Crystal; System; Method; Remark; QCC C_Q for Zn-67 [MHz]
amorphous InGaZnO4 of low density (5.53 g/cm³); "Zn atom (bonded to 6 O; 3.95 Å from the defect) at an O vacancy (charge 0; the missing O was bonded to 2 In and 1 Ga; nearest metals Ga at 1.8 Å, In at 1.8 Å, In at 2.7 Å, Ga at 2.9 Å and Zn at 3.3 Å)"; HSE06 on r2SCAN geometries; "such values missed their lab check; a learned potential made the glass"; -29.7